Calculated properties

tetragonal W2RuNi (No. 123) by PET-OMat-S (machine-learned potential) -> C44 163.4 GPa, polycrystalline Poisson's ratio ν (Hill average) 0.309
tetragonal Hf4TaN4 (No. 87) by PET-MAD-S 1.6 (machine-learned potential) -> C44 115.4 GPa, polycrystalline Poisson's ratio ν (Hill average) 0.253, speed of sound (longitudinal, polycrystalline) 5.383 km s⁻¹, polycrystalline shear wave velocity 3.095 km s⁻¹, elastic Debye temperature θD 440.8 K
BaS (P63/mmc) by PET-OMAD-S (machine-learned potential) -> C44 24.74 GPa, polycrystalline Poisson's ratio ν (Hill average) 0.284, speed of sound (longitudinal, polycrystalline) 3.942 km s⁻¹, polycrystalline shear wave velocity 2.163 km s⁻¹, elastic Debye temperature θD 227.8 K
trigonal Cd2ZnSe3 (No. 156) by Stillinger-Weber (force field) -> C44 25.08 GPa, polycrystalline Poisson's ratio ν (Hill average) 0.279, speed of sound (longitudinal, polycrystalline) 4.171 km s⁻¹, polycrystalline shear wave velocity 2.310 km s⁻¹, elastic Debye temperature θD 258.9 K